* clean Ge(100)-p(2×2) with buckled dimers, C atom (bonded to 3 H and C; one of 3 alike) of intact adsorbed dicobalt hexacarbonyl tert-butylacetylene, 0.78 nm⁻² coverage: r2SCAN on r2SCAN+rVV10 geometries (remark: partly dissociated, with a bond stretched by over 18%) initial-state Bader charge of C (no core hole) -0.04 e, C Bader charge (core-hole state, incl. hole charge) -1.12 e, ΔN_Bader of the adsorbate (core-hole state minus ground state, overestimates charge transfer) 0.16, max–min spread in initial-state C 1s chemical shifts among like atoms 0.08 eV
* elementary step MoF6* → MoF5* + F* on O-covered Mo(321) with 10.8 preadsorbed O atoms per nm², A = 1.11 nm²: harmonic transition-state theory on rev-vdW-DF2 (remark: this method missed its lab check on clean surfaces' barriers; the layer rearranges into a higher form than its reference, and a lower one may exist; it may split as it lands; may be too fast, as any rise to the separated fragments isn't counted; further bonds break past the saddle) log10 of the forward rate constant in s⁻¹ at 200 °C 9.4, log10 of the forward rate constant in s⁻¹ at 300 °C 9.9, log10 of the forward rate constant in s⁻¹ at 400 °C 10.3
* zincblende ZnS(110) surface with one H2S adsorbed per surface Zn atom and 1/3 of the molecules dissociated to SH + H, band of the wag of SH2 bonded to Zn (mixed with the rock of SH2 bonded to Zn; the lower in wavenumber of 2 such; 2 modes per cell) at the reacting site before the step S-H* + HfCl4 → S-HfCl3* + HCl, simulation cell of 1.2 nm²: r2SCAN+rVV10 harmonic wave number of the lowest-energy mode in the band 509 1/cm, highest harmonic frequency in the band 517 1/cm
* Ge_Ti-doped cubic SrTiO3 (Pm-3m) at 3.7% Ti-site occupancy (6.2×10^20 cm^-3), periodic charge-neutral doping, pristine r2SCAN lattice constants, SOC not included: TASK on r2SCAN geometries (remark: the same calculation in HSE06 missed its lab check) calculated change in Eg with doping (host-like valence edge to host-like conduction edge) 0.010 eV
* amorphous Ga-Zn oxide (Ga:Zn = 1:5), Zn atom (bonded to 3 O at 1.88 to 1.90 Å), defect-free, quenched sample 4: r2SCAN with semicore states (remark: such values missed their lab check; a learned potential made the glass) nuclear quadrupole coupling constant C_Q of ⁶⁷Zn 59.1 MHz
* bare β-Ga2O3(010), F atom (bonded to C; F-C 1.32 Å; one of 3 alike) of intact adsorbed hexafluoroacetylacetone (enol), coverage 0.73 per nm²: PBEsol ΔSCF on r2SCAN+rVV10 geometries (remark: its lab check passed, but had no case like this; the surface is metastable, as it has a lower form; at best metastable, as a reacted form is lower; a bond of the surface opens) EB(F 1s) (adsorbate-free surface E_vac = 0, calibrated to one experimental line) 694.40 eV
* the reaction CpH* → (Cp)* + H* on Si-terminated HfSi(210) (axes b < c < a): harmonic transition-state theory on rev-vdW-DF2 (remark: this method missed its lab check on barriers; the saddle is mainly another motion than the bond's breaking) log10 of the forward rate constant in s⁻¹ at 200 °C 9.2, log10 of the forward rate constant in s⁻¹ at 300 °C 9.9, log10 of the forward rate constant in s⁻¹ at 400 °C 10.4, common logarithm of the rate constant of the back reaction in s⁻¹ per site, at 300 °C and unit coverages 3.0, log10 of the reactive sticking probability at 300 °C 0.0
* perovskite SrZrO3 with 1 Mg for Zr and 1 W for Zr in 8 formula units, lowest arrangement found, stress-free, space group P-1, pseudocubic axes a ≤ b ≤ c, single domain at 0 K and fixed strain: DFT-PBEsol (remark: the same calculation in r2SCAN+rVV10 missed its lab check; its force constants are noisier than usual) minimum eigenvalue of the total (electronic + ionic) dielectric tensor 36.0, intermediate principal static relative permittivity 47.1, largest eigenvalue of the static dielectric tensor 57.1
* surface reaction CO2(a) → CO(a) + O(a) on Ru(10-15) at a pre-existing CO coverage of 8.9 nm⁻², A = 1.35 nm²: harmonic transition-state theory on optB88-vdW//rev-vdW-DF2 (remark: the same calculation in rev-vdW-DF2 missed its lab check on clean surfaces' barriers; the layer rearranges into a higher form than its reference, and a lower one may exist; the search may have missed a lower arrangement of the layer; any barrier to entering the layer is left out) log10(reaction probability per collision from the gas) at 300 °C, site blocking by the layer ignored -6.5
* single-silanol α-cristobalite SiO2(101) (4.9 nm⁻²) dosed with 2.5 nm⁻² HF, one impact of a neutral 50 eV Ar atom, 0 K slab, normal-incidence trajectory whose line lies 1.30 Å from O 1.1 Å under the top and 0.26 Å from Si 2.1 Å under the top: RPBE on r2SCAN geometries (remark: not checked against measurements; a longer run might end differently; one trajectory, not a mean) net energy change of the relaxed slab plus any departed species at rest, relative to the pristine slab and the free projectile 4.19 eV
* zinc blende Al0.67Sc0.33N with C on 4.17% of the anion sites and O on 4.17% of the anion sites, 0 GPa, Al32Sc16C2N44O2 quasirandom supercell, single configuration: r2SCAN+rVV10 (remark: not checked against measurements) cell length a 4.538 Å
* hexagonal Ti (P63/mmc, hexagonal), freestanding 3.94-nm-thick (0001)-oriented thin film, at 300 K, for charge transport in the [11-20] direction in a slab of 17 atomic planes: PBEsol on rescaled r2SCAN geometries (remark: not checked against measurements; functionals differ widely on its moments) Sharvin conductance per unit width 36.1 G₀/nm, Sharvin conductance per unit cross section GSh/A 0.718 ×10¹⁵ S/m², per-area ballistic conductance ratio (G/A)/(G/A)_bulk 1.10, electrical conductivity normalized to the bulk value for the same constant relaxation time 0.947, majority-spin ballistic conductance fraction G_maj/(G_maj + G_min) 50 %